ZrHfN2 [P4/mmm]; PBEsol; bulk modulus: 278 GPa
D019 GaTi3; PBEsol; bulk modulus: 129 GPa
Zn5Hg2STe6 [R3m]; Stillinger-Weber (force field); bulk modulus: 52 GPa
Sc2PN [P4/mmm]; MACE-MPA-0 (machine-learned potential); bulk modulus: 132 GPa
Ti-Cu-Al compound Ti7Cu3Al4 [P4mm]; EAM (force field); bulk modulus: 83 GPa
CSi4 [C2/m]; PBEsol; bulk modulus: 117 GPa
HfB2 [P6/mmm], on the lattice of AlB2; PBEsol; bulk modulus: 444 GPa [observed: unstrained HfB2 (P6/mmm): bulk modulus = 210 GPa (298 K, derived from measured Young's and shear moduli; common value for TiB2, ZrB2 and HfB2)]
ordered Ge2.5Si0.5N4 [F-43m]; PET-MAD-S 1.6+D3(BJ) (machine-learned potential); bulk modulus: 263 GPa
B3AlN2P2 [P3m1]; PBEsol; bulk modulus: 193 GPa
Sc-Hf-Zr compound ScHf2Zr [Pmm2]; PET-OMat-S (machine-learned potential); bulk modulus: 88 GPa
zinc-blende GaAs [F-43m]; PBE; bulk modulus: 62 GPa [observed: bulk modulus = 76.9 GPa (extrapolated to 0 K)]
ordered Cd0.5Zn0.5Te [R3m]; PBEsol; bulk modulus: 45 GPa